gaseous OsBr⁺ (quintet, cation of: osmium monobromide) was studied in ωB97X-D3(BJ), where its zero-point energy equals 0.020 eV and its harmonic wavenumber equals 327 cm-1.
A C atom (bonded to H and 2 C; one of 5 alike) of intact adsorbed aniline on hydroxylated m-HfO₂(1̄11) slab with 2.3 singly coordinated and 2.3 bridge-bonded OH groups per nm² of surface (adsorbate coverage of 0.76 per nm²) was studied in r²SCAN+rVV10, where its bond length C-H equals 1.09 Å, its bond length C-C equals 1.39 Å and its height above the adsorbate-free surface's top heavy atom equals 1.9 Å.
Within PBE0-D3(BJ)//ωB97X-D3(BJ), the gas-phase dissociative electron attachment e⁻ + Al(OAc) → Al + OAc⁻ (remark: not checked against measurements) is found to have a thermochemical threshold energy at 0 K of 2.10 eV.
Within r²SCAN, As substituting for Ru at the I2 intrinsic stacking fault on (0001) in Ru (No. 194) is found to have a Bader charge of As (on the site nearest the fault plane) of -0.20 e, a distance from As to its nearest atom (on the site nearest the fault plane) of 2.697 Å, a Bader charge of As (far from the fault) of -0.16 e, a distance from As to its nearest atom (far from the fault) of 2.656 Å and a relaxation volume (far from the fault) of 1.3 Å³.
the reaction SiH2Cl2* → SiHCl2* + H* on Si-terminated CoSi2(111) was studied in RPBE//rev-vdW-DF2 (remark: the saddle is mainly another motion than the bond's breaking), where its energy of the transition state relative to the gas-phase reactant equals 0.55 eV.
Within rev-vdW-DF2, one Hf dopant at a first-layer Mo lattice site of the Mo(110) slab (remark: this method missed its lab check on pure metals) is found to have a substitution energy (Hf taken from solid Hf, Mo returned to solid Mo) of -1.11 eV and a segregation energy (from the like site 4.4 Å deep, negative if this site is favored) of -0.61 eV.
An In atom (bonded to 6 O at 2.12 to 2.24 Å) in a-InZnO (In:Zn = 2:1) (pristine, quenched model 1) was studied in r²SCAN with semicore states (remark: such values missed their lab check, which had only other elements; a learned potential made the glass), where its quadrupole coupling C_Q of ¹¹⁵In equals -116 MHz.
Within HSE06 ΔSCF on r²SCAN geometries, the O atom (of those within 4 Å) whose 1s level changes most at an O vacancy (charge +2) in non-crystalline In–Ga–Zn oxide with [In]:[Ga]:[Zn] = 2:1:1 (remark: not checked against measurements; a learned potential made the glass; without the cell's charged background, about 0.2 eV higher per unit of positive charge; some sites aren't minima in HSE06; some sites include a lasting rearrangement of the glass) is found to have a core-level O 1s binding-energy shift (relative to its element's mean in the defect-free film, mean over 26 sites) of 0.36 eV, a core-level O 1s binding-energy shift (relative to its element's mean in the defect-free film, lowest of 26 sites) of -1.04 eV, a core-level O 1s binding-energy shift (relative to its element's mean in the defect-free film, highest of 26 sites) of 1.16 eV, a core-level O 1s binding-energy shift (relative to its element's mean in the defect-free film, mean over the 3 sites where it's bonded to 2 In and 1 Ga) of 0.32 eV, a core-level O 1s binding-energy shift (relative to its element's mean in the defect-free film, mean over the 3 sites where it's bonded to 2 In, 1 Ga and 1 Zn) of 0.51 eV and a core-level O 1s binding-energy shift (relative to its element's mean in the defect-free film, mean over the 3 sites where it's bonded to 2 In and 2 Zn) of 0.34 eV.
gaseous Si(OMe)3(OEt) (name: ethoxytrimethoxysilane) was studied in PBE0-D3(BJ)//ωB97X-D3(BJ) (remark: not checked against measurements), where its vertical ionization energy equals 9.75 eV and its adiabatic ionization energy equals 9.24 eV.
the bcc Mo(110) / 7.1 N atoms per nm² / bcc W(110) junction (listed from the bottom up, strained by up to 0.3%, close-packed rows parallel) was studied in r²SCAN + Landauer transport (remark: this method missed its lab check on sharp joins of pure metals; an idealized interface), where its specific resistance equals 1.06 fΩ m², its mean electron reflection probability (incident from the lower Mo) equals 59.0 %, its mean electron reflection probability (incident from the upper W) equals 41.3 % and its Landauer conductance per area equals 0.4736 ×10¹⁵ S/m².
Within LDA on r²SCAN+rVV10 geometries, an unsupported (111) nanosheet comprising 5 cationic layers of m-ZrO₂ (P21/c) (surface loading of 4 H₂O for every 49 Å² of each face) (remark: not checked against measurements; sensitive to the arrangement of H) is found to have a magnitude of the difference between its faces' vacuum levels of 0.00 eV.
Within scalar-relativistic r²SCAN, an isolated pair of neutral Cr and Pt atoms (lowest electronic state found) is found to have an energy of the next electron configuration found above the lowest (1.5 Å apart) of 0.52 eV, an energy of the next electron configuration found above the lowest (1.6 Å apart) of 0.65 eV, an energy of the next electron configuration found above the lowest (1.8 Å apart) of 0.25 eV and an energy of the next electron configuration found above the lowest (2 Å apart) of 0.05 eV.
Within TASK, an O vacancy near the interface of amorphous Al2O3 on amorphous InGa3Zn2O8 (6.5 Å into the amorphous InGa3Zn2O8 from interface 2, at a site bonded to 1 Ga + 2 In + 1 Zn) (remark: one site in one model; a metastable level in HSE06; the same calculation in HSE06 missed its lab check) is found to have a transition level above valence band of amorphous InGa3Zn2O8 (+1/0) of 1.23 eV.
Within r²SCAN, an In atom (bonded to 5 O; 2.31 Å from the defect) at an O vacancy (charge 0; the missing O was bonded to 4 In; nearest metals In at 1.8 Å, In at 2.2 Å, In at 2.3 Å, In at 2.4 Å and Ga at 3.6 Å) in a-InGaO (In:Ga = 3:1) (remark: such values missed their lab check, which had only other elements; a learned potential made the glass) is found to have a quadrupole coupling C_Q of ¹¹⁵In of 237 MHz and a field-gradient asymmetry η of 0.86.
Within dielectric-dependent range-separated hybrid r²SCAN, N-site In substitutional in a freestanding hexagonal BN sheet (remark: a further charge may be stable) is found to have a most stable charge with Fermi level in mid gap of 0.00 e, a highest stable charge of 1 e and a lowest stable charge of -1 e.
Within r²SCAN+rVV10, a coherent, periodic (111) multilayer of perovskite-phase SrTiO₃ and CaTiO₃ (1 and 1 cation planes in turn, stress-free, space group Pmn21) (remark: not checked against measurements) is found to have a largest displacement of O from its ideal site of 0.39 Å.